rev-vdW-DF2//r2SCAN+rVV10 run on a-SiO2 with a surface OH coverage of 4.1 per nm², MoO2Cl2 adsorbed on a full inhibitor layer of pivalic acid (bound by tBuCOOH + OH* → C5H9O2* + H2O; 2.8 per nm²), less one molecule per cell,, 1.45 nm² of surface per supercell (remark: not checked against measurements; one patch of a glass that a learned potential made; the slab has a lower form) finished: molecular adsorption energy (negative if bound) = -0.46 eV
r2SCAN+rVV10 run on clean Cu(111), tricarbonyl(trimethylenemethane)ruthenium adsorbed on a full inhibitor layer of 1-hexyne (bound by BuCCH → C6H9* + ½ H2; 6.1 per nm²), less one molecule per cell,, 1.48 nm² of surface per supercell (remark: not checked against measurements) finished: molecular adsorption energy (negative if bound) = -0.49 eV
rev-vdW-DF2//r2SCAN+rVV10 run on amorphous Si2N2O with 1.7 NH2, 3.4 OH and 3.4 NH per nm², MoO2Cl2 adsorbed on a full inhibitor layer of (dimethylamino)trimethylsilane (bound by SiMe3(NMe2) + H* → SiC3H9* + C2H7N; 2.5 per nm²), less one molecule per cell,, 1.18 nm² cell (remark: not checked against measurements; one patch of a glass that a learned potential made; the slab has a lower form) finished: molecular adsorption energy (negative if bound) = -0.89 eV
r2SCAN+rVV10 run on pristine (100) surface of TiN, bis(ethylcyclopentadienyl)ruthenium adsorbed on a full inhibitor layer of hexamethyldisilazane (bound by SiMe3(NHSiMe3) → Si2C6H18N* + ½ H2; 1.7 per nm²), 1.78 nm² of surface per supercell (remark: not checked against measurements; its electronic state is in doubt) finished: molecular adsorption energy (negative if bound) = -1.05 eV